Simulation summary

Formula & Space group & Theory & Remark & Result \\
\hline
Fr2SeSnTe2 & No. 12 & r2SCAN+rVV10 & - & barycentre of the filled part of the Te 5p band referenced to the valence band edge Ev -0.83 eV; number of 4p electrons per selenium atom in filled states 4.7; barycentre of the filled part of the Se 4p band referenced to the valence band edge Ev -2.06 eV \\
BiO7Pr3 & No. 63 & HSE06 hybrid DFT & 4f levels left out & calculated E_gap 2.60 eV \\